Simulation summary

| crystal | space group | system | theory | result |
|---|---|---|---|---|
| AlBNP | P-6m2, no. 187 | - | LDA | volume 13.9 Å³/atom |
| MgNiZn8O10 | Cm, no. 8 | - | PBE+U | magnetic moment 0.10 μB/atom |
| KCo2SbAs | I4mm, no. 107 | - | PBE+rVV10L | density of states N(E) averaged over approximately EF ± 0.2 eV 0.446 states/eV per atom |
| Cd7S3Se2Te2 | Imm2 | +0.5% biaxial strain in the (010) plane | GGA-PBE | average electron effective mass 0.06 mₑ |